β-trilithium phosphate; HSEsol; calculated band gap Eg 7.9 eV [lab value: Li3PO4 (γ, Pnma): band gap 8.0 eV (single crystal)]